DFT results

1. NH₂/NH-terminated β-Si₃N₄(0001) with 6.0 NH₂ nm⁻² and 6.0 NH nm⁻², F atom (bonded to Ta; accepting an H bond from N; one of 5 alike) of intact adsorbed TaF5, areal coverage of 0.67 per square nanometer: r²SCAN ΔSCF on r²SCAN+rVV10 geometries (remark: not checked against measurements) core-level F 1s binding-energy shift relative to F bonded to Ta in gaseous TaF₅, a mean over 5 such atoms -3.47 eV, F 1s initial-state CLS relative to the F bonded to Ta in the free TaF₅ molecule, mean of 5 such atoms -2.19 eV, final-state (screening) contribution to the F 1s binding-energy shift relative to F bonded to Ta in gaseous TaF₅, averaged over 5 such atoms -1.28 eV
2. bixbyite scandia, defect pair of F incorporated on the O sublattice and F incorporated on the O sublattice, charge -2, atom: F with 3 Sc at 2.13 to 2.19 Å, 1 F at 2.38 Å and 3 O at 2.40 to 2.74 Å, part of the defect: HSE06 ΔSCF on r²SCAN geometries (remark: such values missed their lab check, which had only other elements) ΔEB(F 1s) relative to F_O (q = +1) -2.58 eV
3. HfO₂(001) (monoclinic, clean surface), F atom (in F3Si; bonded to Si, and to Hf of the surface) of reacted SiF4 (split into F3Si (on Hf and O) and F (on Hf)), areal coverage of 0.95 per square nanometer: PBEsol ΔSCF on r²SCAN+rVV10 geometries (remark: not checked against measurements; the surface is metastable, as it has a lower form; other products may be lower) F 1s binding energy minus that of F bonded to Si in gaseous SiF₄ -0.67 eV
4. amorphous Si2N2O with 1.7 NH2, 3.4 OH and 3.4 NH per nm², F atom (bonded to C; one of 6 alike) of intact adsorbed hexafluoroacetylacetone (enol), coverage 0.85 per nm²: PBEsol ΔSCF on r²SCAN+rVV10 geometries (remark: not checked against measurements; one small patch, and a learned potential made the glass; the surface is metastable, as it has a lower form; at best metastable, as a reacted form is lower) core-level F 1s binding-energy shift relative to F bonded to C in gaseous Hhfac, a mean over 6 such atoms -1.31 eV
5. AlN(101̄0) (clean surface), F atom (in BF2; bonded to B, and to Al of the surface) of reacted BF3 (split into BF2 (on Al and N) and F (on Al)), areal coverage of 1.08 per square nanometer: r²SCAN ΔSCF on r²SCAN+rVV10 geometries (remark: not checked against measurements; other products may be lower) F 1s binding energy minus that of F bonded to B in gaseous BF₃ -1.50 eV, F 1s BE shift, initial-state part (reference: F bonded to B in gas-phase BF₃) 0.90 eV, F 1s core-level shift minus its initial-state part, relative to F bonded to B in gas-phase BF₃ -2.40 eV
6. bixbyite yttria, defect pair of F incorporated on the O sublattice and Si incorporated on the Y sublattice, charge +2, on the Y site with 6 O at 2.25 to 2.33 Å, atom: F with 3 Y at 2.25 to 2.30 Å and 3 O at 2.75 to 2.81 Å, part of the defect: PBEsol ΔSCF on r²SCAN geometries (remark: such values missed their lab check, which had only other elements) ΔEB(F 1s) relative to F_O (q = +1) -0.23 eV
7. bare Si0.5Ge0.5(100), with buckled dimers (p(2×2)), F atom (bonded to Si of the surface; one of 2 alike) of reacted F2 (split into 2 × F (on Si)), coverage 0.82 per nm²: PBEsol ΔSCF on r²SCAN+rVV10 geometries (remark: not checked against measurements; one random arrangement of the alloy; other products may be lower) F 1s BE shift (reference: F attached to F in F₂ vapor) -6.81 eV
8. bare (111)-oriented rhodium surface, F atom (bonded to C; F-C 1.38 Å; one of 2 alike) of intact adsorbed hexafluorobutadiene, areal coverage of 1.01 per square nanometer: PBEsol ΔSCF on r²SCAN+rVV10 geometries (remark: not checked against measurements) EB(F 1s) plus adsorbate-free surface work function, minus EB of F bonded to C in gaseous C₄F₆ (F–C 1.35 Å) -3.68 eV
9. bare (010) surface of NiSi (space group Pnma, b < a and b < c), F atom (bonded to Ta; F-Ta 1.84 Å) of intact adsorbed TaF5, areal coverage of 0.89 per square nanometer: RPBE ΔSCF on r²SCAN+rVV10 geometries (remark: not checked against measurements; the thin slab distorts; the surface is metastable, as it has a lower form; partly dissociated, with a bond stretched by over 18%; at best metastable, as a reacted form is lower) ΔEB(F 1s) + Φ(adsorbate-free surface), relative to the average over 5 F bonded to Ta in gaseous TaF₅ -2.72 eV
10. anatase TiO₂(001) hydroxylated to 4.7 terminal OH groups/nm², F atom (bonded to 2 Ti of the surface) of reacted NF3 (split into NO (with O from the slab, with no bond to the surface) and 3 × F (on Ti)), areal coverage of 0.78 per square nanometer: HSE06 ΔSCF on r²SCAN+rVV10 geometries (remark: not checked against measurements; the real surface's full reconstruction is left out; other products may be lower) F 1s binding energy minus that of F bonded to N in gaseous NF₃ -4.24 eV
11. bare (111)-oriented iridium surface, F atom (bonded to C; one of 6 alike) of intact adsorbed hexafluorobutadiene, areal coverage of 0.98 per square nanometer: r²SCAN ΔSCF on r²SCAN+rVV10 geometries (remark: not checked against measurements) ΔEB(F 1s) + Φ(adsorbate-free surface), relative to the average over 6 F bonded to C in gaseous C₄F₆ -3.69 eV, initial-state part of the F 1s shift (relative to F bonded to C in gaseous C4F6, a mean over 6 such atoms, after adding the adsorbate-free surface's work function) -1.08 eV, final-state (screening) part of the F 1s shift (relative to F bonded to C in gaseous C4F6, a mean over 6 such atoms, after adding the adsorbate-free surface's work function) -2.61 eV
12. bare (0001)-oriented cobalt surface, F atom (bonded to 3 Co of the surface) of the adsorbed product of the step WF6 → WF5* + F*, areal coverage of 1.19 per square nanometer: r²SCAN ΔSCF on r²SCAN+rVV10 geometries (remark: not checked against measurements; the product may have lower forms) BE(F 1s) + Φ(adsorbate-free surface) − BE(F 1s, F bonded to W in WF₆ gas) -4.60 eV, F 1s BE shift, initial-state part (adsorbate-free surface WF added, reference: F bonded to W in gas-phase WF₆) -1.41 eV, F 1s BE shift due to final-state effects, referenced to F bound to W in WF₆ vapor (WF of the adsorbate-free surface added to the BE) -3.19 eV